Calculated properties

compound & space group & method & result \\
\hline
ScHTe & P63/mmc & r2SCAN meta-GGA & density 5.70 g/cm³; energy above competing phases 60 meV/atom; cohesive energy 3.89 eV/atom \\
L12 VCo3 & - & DFT (PBEsol) & density 9.08 g/cm³; energy above competing phases 5 meV/atom; states at Fermi level 0.76 per eV per atom \\